First-principles data

w-AlN, aluminum vacancy complexed with a substitutional beryllium impurity at the aluminum site, in its lowest form at each charge by DD-r2SCAN (remark: the spin is unsure; not checked against measurements) -> minimum eigenvalue of the elastic dipole tensor P(q = -1), electron chemical potential at the VBM (positive for a defect that expands the host) -6.3 eV, elastic dipole tensor, middle principal component, q = -1, EF at VBM, positive if the defect expands the lattice 2.8 eV, maximum eigenvalue of the elastic dipole tensor Pij for q = -1 and EF = E_VBM (positive = expansive) 5.7 eV
transition state of the gas-phase protolysis MoH2Cp2 + HBr → MoHCp2Br + H2, singlet path by ωB97X-D3(BJ) -> imaginary frequency ν‡ (absolute value) 604 cm⁻¹, length of the additional Mo-H bond between the two reactants 2.42 Å, MBO(Mo–H) for the additional bond between reactants 1 and 2 0.16, total Hirshfeld charge of the reactant 1 fragment 0.57 e
fluorinated monoclinic HfO2(-111), with 18.3 F per nm², F atom (bonded to C; F-C 1.35 Å) of intact adsorbed hexafluorobutadiene, coverage 0.76 per nm² by r2SCAN ΔSCF on r2SCAN+rVV10 geometries (remark: its lab check passed, but had no case like this; the surface is metastable, as it has a lower form) -> F 1s BE (vs. E_vac of the adsorbate-free surface, one-point calibration to experiment) 693.07 eV
interstitial H in amorphous In2O3 (in cells of 150 atoms), Fermi level at the conduction band minimum, against ½H2 by DFT (r2SCAN) (remark: a learned potential made the glass; not checked against measurements; some of its traps are shallow in r2SCAN, and may ionise in a larger cell) -> standard deviation of the defect formation energy across sites (q = -1) 0.71 eV
amorphous In-Ga-Zn oxide (In:Ga:Zn = 1:1:4), Ga atom (bonded to 4 O; 3.94 Å from the defect) at an O vacancy with one H 3.0 Å away (charge -1; as H on metal; the missing O was bonded to 1 In and 2 Zn; the metals nearest to the vacant site are In at 1.5 Å, Zn at 1.7 Å, Zn at 2.6 Å, Ga at 3.1 Å and Zn at 3.1 Å) by HSE06 on r2SCAN geometries (remark: such values missed their lab check; a learned potential made the glass; metals trap two of the electrons, and in HSE06 such forms are almost never as stable as charge +1) -> ⁷¹Ga quadrupolar coupling constant C_Q -14.3 MHz
bilayer of MoSiGeN4 (N-Ge-N-Mo-N-Si-N from the bottom) on WSi2N4 in AbBcBbA BaAcAaB stacking, sites lettered from the bottom, anions in capitals, strained to a common lattice by DFT (LDA) (remark: not checked against measurements) -> valence band edge Ev relative to the vacuum above the top surface -4.614 eV, conduction band edge Ec relative to the vacuum level on the upper side -3.935 eV
the reaction Ni(tmeda)Cl2* → Ni(tmeda)Cl* + Cl* on Al/Ni-terminated NiAl(110) precovered with 3.0 CH3CH(CH2)CH3 per nm², 1.64 nm² cell, tmeda: tetramethylethylenediamine by harmonic transition-state theory on rev-vdW-DF2 (remark: this method missed its lab check on clean surfaces' barriers; the barrier may be far too high, as the path may not begin at the reactant's lowest pose; may be too fast, as any rise to the separated fragments isn't counted) -> log10(kf/s⁻¹) at 200 °C 7.7, log10(kf/s⁻¹) at 300 °C 8.5, log10(kf/s⁻¹) at 400 °C 9.1
non-crystalline In–Ga–Zn oxide with [In]:[Ga]:[Zn] = 1:2:1, Ga atom (bonded to 5 O; 2.77 Å from the defect) (the higher in shift of 2 such) at interstitial H (charge +1; as a hydroxyl; nearest metals Ga at 2.3 Å, In at 2.6 Å, Ga at 2.8 Å, Ga at 2.8 Å and Ga at 2.9 Å) by DFT (r2SCAN) (remark: not checked against measurements; a learned potential made the glass; without the cell's charged background, about 0.2 eV higher per unit of positive charge; with the core hole its sign may differ) -> initial-state contribution to the Ga 1s binding energy shift from the average over Ga atoms in the defect-free film 0.42 eV, defect-induced initial-state shift in the Ga 1s binding energy of the same atom 0.16 eV
amorphous In-Zn oxide (In:Zn = 1:5), Zn atom (bonded to 5 O; to 4 O without the defect; 2.73 Å from the defect) at interstitial H (charge +1; as a hydroxyl; nearest metals Zn at 2.4 Å, Zn at 2.5 Å, Zn at 2.5 Å, Zn at 2.6 Å and Zn at 2.6 Å) by LAK on r2SCAN geometries (remark: such values missed their lab check; a learned potential made the glass; includes a lasting rearrangement of the glass) -> ⁶⁷Zn quadrupolar coupling constant C_Q 16.3 MHz
bare (110) face of AlAs, band of the antisymmetric deformation of CH3 bonded to C (6 modes per cell) at the reacting site after the step AsH2C(CH3)3(g) → AsHC(CH3)3* + H* (at two bonded surface atoms (bare Al and bare As)), 1.4 nm² cell by rev-vdW-DF2 (remark: not checked against measurements; the product may have lower forms) -> IR intensity per cell from the dynamic dipole normal to the surface 5.1 km/mol
interstitial oxygen near the HfSiO₄/Si(001) heterointerface, 0.5 Å into the Si from interface 2, the lower (001) face of Si against HfSiO4, bonded to 3 Si at charge +2, bonded to 2 Si at charge -2 by HISS (remark: one site in one model; a metastable level in HSE06; its rebonding leaves an atom further out short of a bond; the same calculation in HSE06 missed its lab check) -> ε(-1/-2) − E_VBM, Si 1.24 eV
a shorted capacitor of polar (Pca21) ZrO2 (001) between W(110) electrodes, 8 cation planes thick, bcc W strained to fit the film, abrupt single-domain model, polarization counted from cubic fluorite, polarized from bottom to top, with one O moved from the film's outermost layer into the electrode at the bottom interface, one per 80 Å², neutral cell, planes counted from the interface that the polarization points away from by r2SCAN+rVV10 (remark: not checked against measurements) -> average Bader charge of the cations in cation plane 1 2.43 e, average Bader charge of the cations in cation plane 2 2.68 e, average Bader charge of the cations in cation plane 3 2.68 e, average Bader charge of the cations in cation plane 4 2.68 e, average Bader charge of the cations in cation plane 5 2.68 e, average Bader charge of the cations in cation plane 6 2.68 e